GaP (F-43m), Zn on Ga's site at the P core of the Lomer edge dislocation, Burgers vector 1/2⟨110⟩, line along ⟨110⟩, glide plane (001), core structure: 5/7 ring, one defect per 15.4 Å of line by DFT-r2SCAN (remark: the crystal between the cell's cores is strongly sheared) => distance from Zn to its nearest atom (in the bulk, charge -1) 2.35 Å, Löwdin charge of Zn (in the bulk, charge -1) 1.29 e
Zr (P6$_3$/mmc, no. 194), Zn substituting for Zr at an ⟨a⟩-type edge dislocation on the prismatic plane, Burgers vector 1/3⟨11-20⟩, line along [0001], glide plane (1-100), one defect per 10.2 Å of line by DFT-PBEsol => distance from Zn to its nearest atom (in the bulk) 3.08 Å, Löwdin charge of Zn (in the bulk) 1.04 e